Computed values

* monoclinic (P21/c) ZrO2 with Gd on 6.25% of the cation sites and Ta on 6.25% of the cation sites, stress-free, one quasi-random Zr28Gd2Ta2O64 cell: r²SCAN+rVV10 average QTAIM atomic charge of Gd 2.20 e, average QTAIM atomic charge of Zr 2.68 e, average QTAIM atomic charge of Ta 3.03 e, average QTAIM atomic charge of O -1.34 e
* polar orthorhombic ZrO2 (space group 29) with cation-site Gd at 6.25% and compensating O vacancies on 1.56% of the O sublattice, epitaxial constraint: polar phase (001), biaxial strain -1%, orientation of lowest energy for this phase, 1 SQS, Zr30Gd2O63: r²SCAN+rVV10 average QTAIM atomic charge of Gd 2.21 e, average QTAIM atomic charge of Zr 2.68 e, average QTAIM atomic charge of O -1.35 e